Calculated properties

formula	space group	system	functional	remark	result
TiNb3Pd12	P-3m1	-	DFT (PBEsol)	-	DOS near EF (about ±0.4 eV) 0.869 states/eV per atom
SbB3P3As	Cm	-	r2SCAN meta-GGA	-	heat of formation 0.14 eV per atom
As2Ir2O7	Fd-3m	-	r2SCAN meta-GGA	-	heat of formation -0.84 eV per atom
La8In6AlTl	Fmm2	-	DFT (PBEsol)	-	heat of formation -0.44 eV per atom
C7H5N3S6	P-1	-	r2SCAN meta-GGA	doubtful	electron effective mass m* 2.09 m0
LaPdGa	P-6m2	-	TPSS	-	DOS near EF (about ±0.2 eV) 0.805 states/eV per atom; average electron speed at the Fermi level 4.370 10⁵ m/s
Sr4Zr3TiO12	P4/mmm	pressurized to 2 GPa	r2SCAN meta-GGA	doubtful	harmonic mean of the directional hole effective masses 1.433 m0
Rb2TlPO4	Imm2	constrained to the K2TlPO4 lattice	HSE06 hybrid DFT	-	theoretical Eg^dir 5.351 eV; median optical excitation energy 11.91 eV